{"formula": "thermal ALD growth of Ru on Ru(0001) with Ru(C6H6)(η⁴-TMM) in the first half-cycle and O3 in the second", "case": "doses: 10 Pa for 2 s then 100 Pa for 10 s, with 5 s purges, tmm: trimethylenemethane", "xc": "a mean-field microkinetic model on r2SCAN+rVV10//rev-vdW-DF2 (worse than guessing on published processes)", "remark": "this model missed its lab check; the model has no sink for the precursor's carbon, so any that stays limits growth; self-limited growth", "net growth per cycle (GPC) of Ru at 400 °C [atoms/nm²]": 4.6}